First-principles data

Within TASK, interstitial O near the interface of amorphous HfO2 on amorphous InGaZn4O7 (5.1 Å into the amorphous InGaZn4O7 from interface 2, bonded to 2 Ga + 2 Zn at charge 0, bonded to 2 Ga + 2 Zn at charge -2) (remark: one site in one model; the glass itself may hold the carrier; the defect moves or rebonds away from this site; the same calculation in HSE06 missed its lab check) is found to have a transition level above valence band of amorphous InGaZn4O7 (0/-2) of 0.66 eV. oxygen interstitial close to the amorphous Al₂O₃/amorphous InGaZn₄O₇ interface (0.7 Å into the amorphous Al2O3 from interface 1, bonded to 1 Al + 3 Zn at charge +1, bonded to 1 Al + 1 Ga + 1 Zn at charge -2) was studied in HSE06 (remark: one site in one model; a metastable level; not converged with the cell's size; this method missed its lab check), where its transition level above valence band of amorphous InGaZn4O7 (-1/-2) equals 1.13 eV, its transition level below conduction band of amorphous InGaZn4O7 (-1/-2) equals 1.34 eV, its transition level above valence band of amorphous Al2O3 (-1/-2) equals 1.03 eV and its transition level below conduction band of amorphous Al2O3 (-1/-2) equals 4.41 eV.